BiSbTe3, 2D sheet by HSE (remark: doubtful) → conduction band minimum below the vacuum level 4.20 eV
Ge2In2S5, sheet by HSE → conduction band minimum below the vacuum level 5.04 eV
WSeTe, sheet, +4.8% biaxial strain in its plane by rev-vdW-DF2 (remark: doubtful) → conduction band minimum below the vacuum level 4.66 eV
GeSb2Te4, sheet, +1% uniaxial strain in its plane, at right angles to a shortest lattice vector, other dimensions held by GGA-PBEsol (remark: doubtful) → conduction band minimum below the vacuum level 4.27 eV
GeBi2Se2Te2, 2D sheet, uniaxially strained in-plane by -1%, normal to a shortest lattice vector by optB88-vdW (remark: doubtful) → conduction band minimum below the vacuum level 4.56 eV
Pt2SSe3, sheet by GGA-PBEsol (remark: doubtful) → conduction band minimum below the vacuum level 4.25 eV
Bi2S3, sheet by GGA-PBE → conduction band minimum below the vacuum level 5.36 eV
manganese bismuth telluride (MnBi2Te4), 2D sheet by TPSS → conduction band minimum below the vacuum level 3.99 eV
palladium telluride (PdTe2), 2D sheet, biaxial strain ε∥ = +2% by HSE06@PBE → conduction band minimum below the vacuum level 4.00 eV
InTe, sheet, on the lattice of InSe by r²SCAN → conduction band minimum below the vacuum level 3.69 eV
Cd2AsCl, 2D sheet by HSE (remark: doubtful) → conduction band minimum below the vacuum level 4.47 eV
tungsten sulfide (WS2), 2D sheet by GGA-PBEsol → conduction band minimum below the vacuum level 3.80 eV
Cu2WS2Se2, 2D sheet, biaxial strain ε∥ = +0.8% by PW91 (remark: doubtful) → conduction band minimum below the vacuum level 4.07 eV
Sb2Te3, sheet by LDA → conduction band minimum below the vacuum level 4.28 eV
ZnTeO4, 2D sheet by GGA-PBE → conduction band minimum below the vacuum level 6.00 eV
ordered GeS0.5Se0.5, 2D sheet by GGA-PBEsol → conduction band minimum below the vacuum level 3.36 eV